First-principles data

DFT-LDA predicts that Hf4Al3 in P6/mmm has an enthalpy of formation of -0.4 eV/atom. vdW-DF-C09 predicts that Ta3W2Ru in P4/mmm has a cell volume per atom of 16 Å^3/atom. r2SCAN meta-GGA predicts that wurtz-stannite Cu2CdSiSe4 (uniaxial strain ∥ [010]: +2%) has a lowest ω_opt(Γ) (< 0 if imaginary) of 41.54 cm⁻¹. SG4 gives MgLaScIn in F-43m an electronic density of states near the Fermi level (within about 0.2 eV) of 0.789 states/eV per atom, a mean magnitude of the group velocity on the Fermi surface of 2.620 10⁵ m/s, a Hill-averaged shear modulus G_H of 28.79 GPa, a Young's modulus E in the Hill approximation of 73.31 GPa, a second-order elastic constant C11 of 68.23 GPa and a second-order elastic constant C12 of 46.65 GPa. PET-OMat-S (machine-learned potential) predicts that Rb2Na2STe in P4mm has a Hill-averaged shear modulus G_H of 9.66 GPa, a Young's modulus E in the Hill approximation of 24.55 GPa, a second-order elastic constant C11 of 32.96 GPa, a second-order elastic constant C12 of 6.36 GPa, a second-order elastic constant C13 of 13.56 GPa and a second-order elastic constant C33 of 27.69 GPa. SevenNet-l3i5 (machine-learned potential) gives MgYPdAg in F-43m (remark: without LO-TO splitting) a highest Γ-point phonon frequency of 189 cm⁻¹. MACE-MPA-0+D3(BJ) (machine-learned potential) predicts that CaN2Cl2 in C2/m (+1.6% biaxial strain parallel to (001)) has a strain energy per atom of 0.981 meV/atom and an average in-plane stress (tensile positive) of 0.374 GPa. r2SCAN+D3(BJ) gives Cs2K2OI2 in I4/mmm a total (electronic + ionic) dielectric constant of 6. HSE06 hybrid DFT predicts that Ga2SnS in I-42d has an enthalpy of formation of -0.3 eV/atom. DFT (PBEsol) gives ZrNiAgAl in P-6m2 a cell volume per atom of 16 Å^3/atom. SevenNet-l3i5 (machine-learned potential) gives BaTa2S6 in P-31m a Hill-averaged shear modulus G_H of 10.69 GPa, a Young's modulus E in the Hill approximation of 29.22 GPa, a second-order elastic constant C11 of 78.33 GPa, a second-order elastic constant C12 of 46.56 GPa, a second-order elastic constant C13 of 23.40 GPa and a second-order elastic constant C33 of 33.41 GPa. Stillinger-Weber (force field) predicts that Cd3HgZn2Se6 in Cm has a cell volume per atom of 26 Å^3/atom.